compound & symmetry & case & method & remark & conduction-band effective mass [mₑ] \\
\hline
S$_{4}$Se$_{6}$Sn$_{3}$Ti$_{2}$ & Cm, No. 8 & - & rVV10 & doubtful: the gap is so narrow that the bands may be inverted & 0.84 \\
Mo$_{3}$S$_{3}$SeTe$_{2}$ & Cm, No. 8 & sheet, 1 layer & LDA & - & 0.68 \\
F$_{6}$SnSr & Fm$\bar{3}$m, No. 225 & - & GGA-PBEsol & - & 0.73 \\
KAcSeTe & R3m & - & SG4 & - & 0.53 \\
AuGaSe2 & I-42m & - & WC & - & 0.42 \\
Ag$_{2}$BeS$_{4}$Sn & I$\bar{4}$2m, No. 121 & - & mBEEF & - & 0.22 \\
Ca$_{2}$O$_{12}$SeSn$_{2}$Te & C2, No. 5 & - & GGA-PBEsol & - & 0.45 \\
HgGaTeI & P3m1 & sheet, 1 layer & r²SCAN+D3(BJ) & doubtful & 0.33 \\
BiP$_{4}$S$_{4}$Sb$_{3}$ & P1, No. 1 & - & r²SCAN+D3(BJ) & - & 0.32 \\
BiRu$_{3}$SbTi$_{2}$ & Cm, No. 8 & - & GGA-PBEsol & doubtful: the gap is so narrow that the bands may be inverted & 0.65 \\
InGaSTe & R3m & sheet, 1 layer & LDA & - & 0.17 \\
Ag$_{2}$AlGaSe$_{8}$Zn$_{4}$ & Amm2, No. 38 & - & HSE & - & 0.13 \\
O$_{5}$RbSr$_{2}$Ta & Immm, No. 71 & - & GGA-PBEsol & - & 1.40 \\
K2TiBr4I2 & C2/m & - & HSE12 & doubtful & 2.14 \\
ε-InSe & P$\bar{6}$m2, No. 187 & sheet, 3 layers & PBEsol+D3(BJ) & - & 0.14 \\
BGaNa$_{2}$O$_{4}$ & I$\bar{4}$, No. 82 & - & GGA-PBEsol & - & 0.43 \\
BaCaTe$_{2}$ & R$\bar{3}$m, No. 166 & - & GGA-PBEsol & - & 0.35 \\
Tl2CdGeS4 & I-42m & - & GGA-PBEsol & - & 0.43 \\
Ca$_{2}$SrTe$_{3}$ & P$\bar{3}$m1, No. 164 & - & LDA & - & 0.32 \\
CsMgNaO$_{2}$ & C2/c, No. 15 & - & r²SCAN+rVV10 & - & 0.34 \\
Ba$_{2}$HfOS$_{3}$ & Immm, No. 71 & - & GGA-PBEsol & - & 0.56 \\
Br$_{12}$Ir$_{2}$KNa$_{2}$Rb$_{3}$ & Cm, No. 8 & - & GGA-PBEsol & doubtful & 0.92 \\
Al$_{2}$Ga$_{2}$InSb$_{5}$ & Cm, No. 8 & - & optPBE-vdW & - & 0.03 \\
AlInPSb & P3m1, No. 156 & - & LAK & - & 0.13 \\
S$_{4}$SnTl$_{2}$Zn & C2, No. 5 & - & GGA-PBEsol & - & 0.51 \\
Cs$_{4}$Li$_{4}$SSe$_{3}$ & Cm, No. 8 & - & r²SCAN & - & 0.36 \\
Br$_{6}$CaLiMgNa & R3, No. 146 & - & GGA-PBEsol & - & 0.32 \\
Al$_{4}$AsInPSb$_{3}$ & Cm, No. 8 & - & GGA-PBEsol & doubtful & 0.32 \\
ZnCdHgS3 & Cc & - & LDA & - & 0.07 \\
PtS$_{2}$Se$_{2}$Sn & Cm, No. 8 & - & r²SCAN+D3(BJ) & - & 0.39 \\
Cl$_{3}$Li$_{6}$N & P$\bar{3}$m1, No. 164 & - & LDA & doubtful & 0.46 \\
GdO$_{6}$Sc$_{2}$Y & Pmn2$_{1}$, No. 31 & - & HSE & - & 1.76 \\